According to vdW-DF-cx, a neutral Zn vacancy (site 1 of 2) in Mg3 S5 Se1 Zn3 (space group Cm, no. 8) (36-atom cell) has a computed widest gap near the Fermi level of 1.264 eV and a computed gap between filled and empty levels of 1.264 eV.
According to TM, the (100) surface of Au2 Ca2 Cu1 (space group Immm, no. 71) (8.4 Å film) has a work function of 3.2 eV.